crystal  space group  case  theory  remark  result
clean (110)-oriented NiAl surface  -  Si atom (bonded to 2 H, and to 2 Ni of the surface) of intact adsorbed SiH2I2, θ = 1.08 nm⁻²  r2SCAN+rVV10  partly dissociated, with a bond stretched by over 18%  length of the Si–H bond 1.49 Å; Si(adsorbate)-Ni(surface) bond distance 2.29 Å; z coordinate relative to the highest non-hydrogen atom of the slab without adsorbate 1.9 Å
elementary step SiCl3CH2CHCH2* → SiCl2CH2CHCH2* + Cl* on the Si-terminated (011) surface of MnP-type RhSi (axes b < a < c)  -  -  optB88-vdW//rev-vdW-DF2  not checked against measurements  ΔE_rxn (species adsorbed separately) -1.14 eV
(La, Nb)-codoped t-HfO2 (P42/nmc) with dopants on 3.12% and 3.12% of cation sites, respectively  -  σ = 0, single SQS configuration, Hf30LaNbO64  HSE06  not checked against measurements; the tetragonal cell is distorted, and is tetragonal only on average  computed E_g (counting any defect levels) 4.85 eV
EtCOOH adsorbed on Si(100)-(2×1), with one OH and one H on each dimer, and every OH on the same side of the row  -  coverage 0.85 × 10¹⁴ cm⁻², molecular state  rev-vdW-DF2//r2SCAN+rVV10  not checked against measurements; at best metastable, as a reacted form is lower in r2SCAN+rVV10  E_slab+ads − E_slab − E_ads,free -0.76 eV
gas-phase reaction WO2(NEt2)2 → WO2(NEt2) + NEt2  -  -  ωB97M(2)//PBE0-D3(BJ)  not checked against measurements  bond dissociation enthalpy, ΔH_298 375.6 kJ/mol
SiHMe3 adsorbed on a free monolayer of MoS2, with one top S in 16 missing  -  coverage 0.72 × 10¹⁴ cm⁻², molecular state  RPBE-D3//r2SCAN+rVV10  not checked against measurements  E_slab+ads − E_slab − E_ads,free -0.48 eV
theta-aluminium oxide  C2/m  point defect H_i, charge 0, spin 1/2, about Cs symmetry, nucleus: Al with 6 O at 1.83 to 2.01 Å, 4.29 Å from the atom with the most spin  PBEsol on HSE06 geometries  this charge is never the stable one  ²⁷Al C_Q 4.14 MHz; spin density integrated over the atom's Voronoi cell 0.006 electrons
gas-phase dissociative ionization e⁻ + Ge(tBu)Cl3 → Ge(tBu)Cl2⁺ + Cl + 2 e⁻  -  -  PBE0-D3(BJ)//ωB97X-D3(BJ)  not checked against measurements  E_th (thermochemical, 0 K) 11.28 eV
180° wall between polar domains on the (21-30) plane of wurtzite Ga0.685Sc0.315N  -  IDB* structure, kink-kink separation 2.5 cells, kink-mediated wall motion using the existing kinks, one random occupation of 216 sites  r2SCAN+rVV10  not checked against measurements  domain wall formation energy (DWE) 259 mJ/m²
V_O in amorphous In-Ga-O (In:Ga = 1:2 at. ratio)  -  sample average  HISS + transition-state theory with r2SCAN prefactors  a learned potential made the glass; not checked against measurements  Arrhenius E_a of defect diffusivity D, charge +2, 100–400 °C 1.76 eV
Mo3S3Br  R-3  r2SCAN structure  HSE06 + Boltzmann transport with a constant mean free path  the same calculation in r2SCAN missed its lab check; a component's sign depends on the scattering that is assumed  ordinary Hall coefficient for B ∥ a and ω_cτ ≪ 1 at 295 K (R_H < 0 for electrons) 0.733 ×10⁻¹⁰ m³/C; normal Hall coefficient at 295 K in a weak magnetic field parallel to c (negative for n-type conduction) -4.03 ×10⁻¹⁰ m³/C; orientation-averaged normal Hall coefficient at 295 K (low field, negative for n-type conduction) -0.854 ×10⁻¹⁰ m³/C
CH3C(C)C(CH3)O* → CH3C(C)C(CH2)O* + H* on Ru(0001)  -  -  RPBE//rev-vdW-DF2  -  energy barrier for the surface reaction from the adsorbed initial state 0.90 eV
Tl  P63/mmc  r2SCAN structure  r2SCAN+SOC  -  Fermi velocity averaged over the Fermi surface 12.7 ×10⁵ m/s
gas-phase reaction Hf(SiH3)(NMe2)3 → Hf(SiH3)(NMe2)2 + NMe2  -  -  a collision-limit estimate on CCSD(T)//PBE0-D3(BJ)  not checked against measurements  upper-bound log10 k(p→∞) at 200 °C, with k in s⁻¹ -26.6; upper-bound log10 k(p→∞) at 300 °C, with k in s⁻¹ -18.3; upper-bound log10 k(p→∞) at 400 °C, with k in s⁻¹ -12.5
Br* on Si-terminated HfSi(210) (lattice constants b < c < a)  -  -  rev-vdW-DF2  this method missed its lab check  chemisorption or physisorption energy (negative if bound) -3.51 eV; formation energy with HBr(g) and H2(g) as reference states -1.83 eV
single Mo adatom on Mo(110) with 25% of the surface-layer atoms replaced by Ga  -  -  transition-state theory on PBEsol with r2SCAN+rVV10's prefactor  not checked against measurements; the added element's arrangement is assumed; the prefactor is assumed, and may be tenfold off  adatom-surface atom exchange rate per path at 25 °C 8.9e-06 s⁻¹; adatom-surface atom exchange rate per path at 100 °C 0.029 s⁻¹; adatom-surface atom exchange rate per path at 250 °C 300 s⁻¹; adatom-surface atom exchange rate per path at 400 °C 50000 s⁻¹
gas-phase reaction HfI4 + Si(OOH)(OSiH3)3 → Hf(OOSi(OSiH3)3)I3 + HI  -  second reactant: a molecular model of a hydroperoxide; surface modeled: silica  transition-state theory with Eckart tunneling on r2SCAN-D4//ωB97X-D3(BJ)  not checked against measurements; another of the model's groups binds in the highest saddle, which may lie too low; overstated, as the saddle lies below the reactants  decadic logarithm of the reaction rate constant in cm³ per molecule per second at 100 °C in the high-pressure limit -13.4; decadic logarithm of the reaction rate constant in cm³ per molecule per second at 200 °C in the high-pressure limit -14.1; decadic logarithm of the reaction rate constant in cm³ per molecule per second at 300 °C in the high-pressure limit -14.6; decadic logarithm of the reaction rate constant in cm³ per molecule per second at 400 °C in the high-pressure limit -14.9
bare TiN(100) versus amorphous SiO2 with 4.1 OH per nm²  -  initial uptake of bis(cyclopentadienyl)ruthenium after the inhibitor 3-hexyne (100 Pa; a layer with a one-molecule gap in each cell wherever it stays), precursor at 10 Pa  transition-state theory on r2SCAN+rVV10 (no better than guessing on published processes)  this method missed its lab check on sticking probabilities; first steps on ideal surfaces, not a film's selectivity; one patch of a glass that a learned potential made; the limits are for a further step that takes 1 s or no time; the slab has a lower form; this approach missed its lab check on selectivity; uptake on TiN(100) is rough  lower bound of log10 of the TiN(100)-to-SiO2 uptake-rate ratio at 150 °C 6.0; lower bound of log10 of the TiN(100)-to-SiO2 uptake-rate ratio at 250 °C 4.1; lower bound of log10 of the TiN(100)-to-SiO2 uptake-rate ratio at 350 °C 2.8; log10(r_TiN(100)/r_SiO2) upper bound (150 °C) 9.8; log10(r_TiN(100)/r_SiO2) upper bound (250 °C) 7.1; log10(r_TiN(100)/r_SiO2) upper bound (350 °C) 5.4
amorphous HfO2/amorphous In2O3 heterostructure  -  Hf atom (bonded to 5 O at 1.97 to 2.46 Å and 1 N at 2.05 Å; bonded to the added N; 0.9 Å into the amorphous HfO2 from the interface) at an O vacancy with added NH (charge +4; 1.3 Å into the amorphous In2O3 from the interface) in a stack  PBEsol ΔSCF on HSE06 geometries  atoms' shifts narrowly missed their lab check; one small model of the interface; includes a wider rearrangement of the stack; atoms move off their sites; the passivant doesn't stay bonded at the defect; the frozen core made Hf's shifts 21% too large in test molecules  Hf 4f BE shift (reference: mean peak position inside the amorphous HfO2, defect absent) 0.23 eV; initial-state term of the Hf 4f XPS chemical shift, measured from the mean peak position within the amorphous HfO2 layer of the model without the defect 0.49 eV; total minus initial-state Hf 4f BE shift, both measured from the mean line inside the amorphous HfO2 with the defect absent -0.26 eV
SnO2 (P42/mnm) with F on 2.08% of the O sites (1.1×10²¹ cm⁻³)  -  periodic array of neutral dopants, at the undoped r2SCAN lattice, no spin-orbit coupling  r²SCAN  not checked against measurements  penetration of the Fermi level into the conduction band 1.274 eV
LuPdGa2  Cmcm  r2SCAN cell and atomic positions, with b > c > a  LAK  -  Sharvin conductance per unit area through the (001) plane 0.476 ×10¹⁵ S/m²; Sharvin conductance per unit area through the (100) plane 0.531 ×10¹⁵ S/m²; Sharvin conductance per unit area through the (010) plane 0.443 ×10¹⁵ S/m²; Sharvin conductance per unit area through the (110) plane 0.516 ×10¹⁵ S/m²; Sharvin conductance per unit area through the (101) plane 0.524 ×10¹⁵ S/m²; Sharvin conductance per unit area through the (011) plane 0.489 ×10¹⁵ S/m²
gaseous InCl2(iPr-amd)  -  iPr-amd: N,N'-diisopropylacetamidinato  PBE0-D3(BJ)  -  In-Cl internuclear separation (center-ligand) 2.330 Å; In-N internuclear separation (center-ligand) 2.162 Å; IAO atomic charge at the In centre 1.00 e; net atomic charge of the central indium atom by Bader partitioning 1.68 e
RuCp2 adsorbed on β-Si3N4(0001) with 6.0 F and 6.0 NH per nm²  -  coverage 0.67 per nm², intact  r2SCAN+rVV10  -  minimum nonbonded H(ads)···H(surf) distance 2.05 Å; largest change in ruthenium-carbon bond length on adsorption -0.014 Å
SiH(CH3)3* → Si(CH3)3* + H* on Co(0001)  -  -  harmonic transition-state theory on RPBE//rev-vdW-DF2  the path may rise further; it probably has a faster way to split; only an estimate, as no saddle converged  lg(k_rev/s⁻¹) at 300 °C, site-normalised, unit coverages 2.7; log10 of the probability of reaction per surface impingement from the gas at 300 °C -11.6